Simulation summary

r2SCAN predicts that tetragonal CrFe2Ni5 [I4/mmm] has an elastic stiffness constant C11 of 336 GPa, an elastic stiffness constant C12 of 79.4 GPa, an elastic stiffness constant C13 of 153 GPa, an elastic stiffness constant C33 of 293 GPa, an elastic stiffness constant C44 of 138 GPa and an elastic stiffness constant C66 of 59.3 GPa.

r2SCAN gives monoclinic La2AuSi2 [C2/m] an elastic stiffness constant C44 of 51.9 GPa, an elastic stiffness constant C55 of 41.0 GPa, an elastic stiffness constant C66 of 44.4 GPa, an elastic stiffness constant C15 of -12.0 GPa, an elastic stiffness constant C25 of 0.3 GPa and an elastic stiffness constant C35 of -19.6 GPa.

r²SCAN+rVV10 predicts that RbCrP2Se5S2 [C2] has an elastic stiffness constant C46 of -1.0 GPa.

r2SCAN gives ScTa2Ru [Immm] an elastic stiffness constant C11 of 311 GPa, an elastic stiffness constant C12 of 136 GPa, an elastic stiffness constant C13 of 113 GPa, an elastic stiffness constant C22 of 267 GPa, an elastic stiffness constant C23 of 110 GPa and an elastic stiffness constant C33 of 270 GPa.

r2SCAN predicts that PbCl2-type ThS2 [Pnma] has an elastic stiffness constant C11 of 160 GPa, an elastic stiffness constant C12 of 68.6 GPa, an elastic stiffness constant C13 of 68.8 GPa, an elastic stiffness constant C22 of 130 GPa, an elastic stiffness constant C23 of 71.4 GPa and an elastic stiffness constant C33 of 160 GPa.

r2SCAN gives telluropalladinite (Pd9Te4) an elastic stiffness constant C44 of 33.9 GPa, an elastic stiffness constant C55 of 26.4 GPa, an elastic stiffness constant C66 of 20.4 GPa, an elastic stiffness constant C15 of -4.8 GPa, an elastic stiffness constant C25 of -1.8 GPa and an elastic stiffness constant C35 of -6.1 GPa.

r2SCAN predicts that tetragonal YRu2GeSi [I4mm] has an elastic stiffness constant C11 of 264 GPa, an elastic stiffness constant C12 of 117 GPa, an elastic stiffness constant C13 of 98.6 GPa, an elastic stiffness constant C33 of 226 GPa, an elastic stiffness constant C44 of 68.8 GPa and an elastic stiffness constant C66 of 110 GPa.

r²SCAN+rVV10 gives triclinic C16H20CoN14S2 [P-1] an elastic stiffness constant C44 of 11.1 GPa, an elastic stiffness constant C55 of 11.0 GPa, an elastic stiffness constant C66 of 7.6 GPa, an elastic stiffness constant C14 of 0.9 GPa, an elastic stiffness constant C15 of 2.0 GPa and an elastic stiffness constant C16 of -3.0 GPa.

r2SCAN predicts that monoclinic SrGe(PO4)2 [C2/c] has an elastic stiffness constant C11 of 105 GPa, an elastic stiffness constant C12 of 56.8 GPa, an elastic stiffness constant C13 of 28.5 GPa, an elastic stiffness constant C22 of 265 GPa, an elastic stiffness constant C23 of 82.0 GPa and an elastic stiffness constant C33 of 172 GPa.

r2SCAN gives orthorhombic Ba2SrGa2 [Immm] (remark: elastically unstable) an elastic stiffness constant C11 of 49.5 GPa, an elastic stiffness constant C12 of 4.0 GPa, an elastic stiffness constant C13 of 22.8 GPa, an elastic stiffness constant C22 of 68.0 GPa, an elastic stiffness constant C23 of 9.4 GPa and an elastic stiffness constant C33 of 27.3 GPa.

r2SCAN gives Ca4Mg3Cu2 [C2/m] an elastic stiffness constant C11 of 43.1 GPa, an elastic stiffness constant C12 of 27.1 GPa, an elastic stiffness constant C13 of 21.1 GPa, an elastic stiffness constant C22 of 45.2 GPa, an elastic stiffness constant C23 of 14.9 GPa and an elastic stiffness constant C33 of 45.7 GPa.

r2SCAN gives monoclinic Al2Ge2O7 [C2/m] an elastic stiffness constant C46 of -11.1 GPa.

r2SCAN predicts that monoclinic Sr4Ir2In3 [C2/m] has an elastic stiffness constant C46 of -8.6 GPa.

r2SCAN gives Ba3Mg4Ge4 [Immm] an elastic stiffness constant C44 of 32.8 GPa, an elastic stiffness constant C55 of 35.7 GPa and an elastic stiffness constant C66 of 32.0 GPa.

r2SCAN gives rhombohedral NiPd4 [R-3m] an elastic stiffness constant C11 of 293 GPa, an elastic stiffness constant C12 of 142 GPa, an elastic stiffness constant C13 of 116 GPa, an elastic stiffness constant C33 of 314 GPa, an elastic stiffness constant C44 of 58.7 GPa and an elastic stiffness constant C14 of -23.8 GPa.

r²SCAN+rVV10 predicts that monoclinic IrF5 [C2/c] has an elastic stiffness constant C46 of 1.0 GPa.

r2SCAN gives orthorhombic TbPdAs [Pnma] an elastic stiffness constant C44 of 59.6 GPa, an elastic stiffness constant C55 of 48.2 GPa and an elastic stiffness constant C66 of 66.0 GPa.

r²SCAN+rVV10 gives triclinic C14H24N6Rb2 [P-1] an elastic stiffness constant C44 of 5.0 GPa, an elastic stiffness constant C55 of 7.1 GPa, an elastic stiffness constant C66 of 8.7 GPa, an elastic stiffness constant C14 of -0.1 GPa, an elastic stiffness constant C15 of -1.1 GPa and an elastic stiffness constant C16 of -1.3 GPa.

r²SCAN+rVV10 gives monoclinic CsBeCl3 [C2/m] an elastic stiffness constant C44 of 7.2 GPa, an elastic stiffness constant C55 of 7.2 GPa, an elastic stiffness constant C66 of 11.9 GPa, an elastic stiffness constant C15 of 1.8 GPa, an elastic stiffness constant C25 of 1.1 GPa and an elastic stiffness constant C35 of -0.1 GPa.

r2SCAN gives orthorhombic YMg4Pt [Pmma] an elastic stiffness constant C11 of 76.6 GPa, an elastic stiffness constant C12 of 50.1 GPa, an elastic stiffness constant C13 of 37.9 GPa, an elastic stiffness constant C22 of 76.0 GPa, an elastic stiffness constant C23 of 40.7 GPa and an elastic stiffness constant C33 of 103 GPa.

r²SCAN+U gives Ba2LaFeO6 [Fm-3m] an elastic stiffness constant C11 of 249 GPa, an elastic stiffness constant C12 of 72.0 GPa and an elastic stiffness constant C44 of 45.0 GPa.

r2SCAN predicts that monoclinic Sc4GaTeSe2 [P2/m] has an elastic stiffness constant C11 of 130 GPa, an elastic stiffness constant C12 of 48.0 GPa, an elastic stiffness constant C13 of 45.6 GPa, an elastic stiffness constant C22 of 113 GPa, an elastic stiffness constant C23 of 58.3 GPa and an elastic stiffness constant C33 of 121 GPa.

r2SCAN gives orthorhombic Nb3VMo4 [Pmmm] an elastic stiffness constant C11 of 383 GPa, an elastic stiffness constant C12 of 150 GPa, an elastic stiffness constant C13 of 147 GPa, an elastic stiffness constant C22 of 320 GPa, an elastic stiffness constant C23 of 210 GPa and an elastic stiffness constant C33 of 327 GPa.

r²SCAN+rVV10 predicts that monoclinic C7H5MnNO5 [P21/c] has an elastic stiffness constant C11 of 43.7 GPa, an elastic stiffness constant C12 of 14.5 GPa, an elastic stiffness constant C13 of 16.8 GPa, an elastic stiffness constant C22 of 84.7 GPa, an elastic stiffness constant C23 of 41.1 GPa and an elastic stiffness constant C33 of 60.7 GPa.

r²SCAN+rVV10 predicts that orthorhombic K2Se3 [Cmc21] has an elastic stiffness constant C11 of 44.9 GPa, an elastic stiffness constant C12 of 14.5 GPa, an elastic stiffness constant C13 of 10.7 GPa, an elastic stiffness constant C22 of 30.6 GPa, an elastic stiffness constant C23 of 11.9 GPa and an elastic stiffness constant C33 of 32.3 GPa.

r2SCAN predicts that tetragonal Ni14GaSn [P4/mmm] has an elastic stiffness constant C11 of 341 GPa, an elastic stiffness constant C12 of 97.9 GPa, an elastic stiffness constant C13 of 167 GPa, an elastic stiffness constant C33 of 272 GPa, an elastic stiffness constant C44 of 119 GPa and an elastic stiffness constant C66 of 60.5 GPa.

r2SCAN gives V5Ni4Pt [P4/mmm] an elastic stiffness constant C11 of 372 GPa, an elastic stiffness constant C12 of 71.4 GPa, an elastic stiffness constant C13 of 157 GPa, an elastic stiffness constant C33 of 348 GPa, an elastic stiffness constant C44 of 137 GPa and an elastic stiffness constant C66 of 37.3 GPa.

r²SCAN+rVV10 gives Ba3OS2 [P-3m1] an elastic stiffness constant C11 of 78.6 GPa, an elastic stiffness constant C12 of 42.4 GPa, an elastic stiffness constant C13 of 38.1 GPa, an elastic stiffness constant C33 of 82.7 GPa, an elastic stiffness constant C44 of 36.4 GPa and an elastic stiffness constant C14 of 4.2 GPa.

r2SCAN predicts that tetragonal ScRh2Si3 [I4/mmm] has an elastic stiffness constant C11 of 235 GPa, an elastic stiffness constant C12 of 99.7 GPa, an elastic stiffness constant C13 of 127 GPa, an elastic stiffness constant C33 of 302 GPa, an elastic stiffness constant C44 of 56.0 GPa and an elastic stiffness constant C66 of 74.3 GPa.

r2SCAN gives cubic MoIn4 [Im-3m] an elastic stiffness constant C11 of 137 GPa, an elastic stiffness constant C12 of 48.0 GPa and an elastic stiffness constant C44 of 58.9 GPa.

r²SCAN+rVV10 gives monoclinic Cu2GaTe2Se [Cc] an elastic stiffness constant C11 of 103 GPa, an elastic stiffness constant C12 of 49.5 GPa, an elastic stiffness constant C13 of 44.6 GPa, an elastic stiffness constant C22 of 104 GPa, an elastic stiffness constant C23 of 42.1 GPa and an elastic stiffness constant C33 of 102 GPa.

r2SCAN gives cubic InCr2Se4 [Fd-3m] an elastic stiffness constant C11 of 81.6 GPa, an elastic stiffness constant C12 of 61.5 GPa and an elastic stiffness constant C44 of 32.6 GPa.